DFT results

Q: What does r2SCAN give for a two-dimensional structure of AsNbSe$_{4}$ (constrained to the AsNbS$_{4}$ lattice) (remark: doubtful)?
A: The work function Φ is 5.20 eV.

Q: What does rSCAN give for a sheet of NbTeSe (remark: doubtful)?
A: The work function Φ is 5.47 eV.

Q: What does PBEsol give for a two-dimensional structure of SbTe$_{2}$ (constrained to the CoTe$_{2}$ lattice)?
A: The work function Φ is 4.06 eV.

Q: What does PBE give for a two-dimensional structure of VCrCl$_{6}$ (both in-plane lattice constants changed by +0.75%)?
A: The work function Φ is 5.83 eV.

Task: estimate the r2SCAN result for a sheet of HfTe5 (+1.5% biaxial strain in its plane) (remark: doubtful).
Answer: work function Φ 4.54 eV

Task: estimate the rSCAN result for a two-dimensional structure of NbSnS$_{2}$Se$_{2}$ (constrained to the VSnS$_{2}$Se$_{2}$ lattice) (remark: doubtful).
Answer: work function Φ 5.29 eV

Task: estimate the PBEsol result for a sheet of Ta2GeO2.
Answer: work function Φ 5.18 eV

Task: estimate the PBEsol result for a two-dimensional structure of ZrSnSe$_{4}$ (uniaxial strain of +2.4% in the sheet plane, transverse to the shortest primitive vector, no Poisson relaxation).
Answer: work function Φ 6.00 eV

Task: estimate the revPBE result for a sheet of TaSnSe4 (+4.8% biaxial strain in its plane).
Answer: work function Φ 5.15 eV

Task: estimate the PBE result for a two-dimensional structure of HfSnS$_{2}$Se$_{2}$ (remark: doubtful).
Answer: work function Φ 5.87 eV

Task: estimate the PBEsol result for a two-dimensional structure of NbOS (both in-plane lattice constants changed by -2.4%) (remark: doubtful).
Answer: work function Φ 5.91 eV

Q: What does PBE give for a two-dimensional structure of ordered TiS$_{0.5}$Se$_{1.5}$?
A: The work function Φ is 5.31 eV.